Task: estimate the LAK on r2SCAN geometries result for a Ga atom (bonded to 5 O at 1.87 to 2.06 Å) in amorphous InGaZnO4 of low density (5.53 g/cm³) (defect-free, quenched sample 1) (remark: such values missed their lab check; a learned potential made the glass; the sign means little, as η is near 1).
Answer: ⁷¹Ga C_Q 16.7 MHz

Q: What does HSE06 give for the Sb_Si defect in low quartz (SiO2) (charge 0, spin 1/2, about C1 symmetry, nucleus: O with 1 Si at 1.63 Å and 1 Sb at 1.99 Å, 1.99 Å from the atom with the most spin)?
A: The principal component of A(¹⁷O) with the smallest absolute value is -48.4 MHz, the ¹⁷O HFC principal value Aii (second largest in magnitude) is -48.7 MHz, the ¹⁷O HFC principal value Aii (greatest in magnitude) is -178 MHz and the core spin-polarisation contribution to A_iso(¹⁷O) is 35.4 MHz.

Q: What does HSE06 give for the Va_Hf defect in ferroelectric orthorhombic HfO2 (total magnetic moment 1 μB for q = -3 and 0 μB for q = -4, metastable configuration at q = -4) (remark: one charge is never the lowest (negative U); such values missed their lab check)?
A: The PL band width W(0 K) for electron capture by the -3 state is 0.59 eV.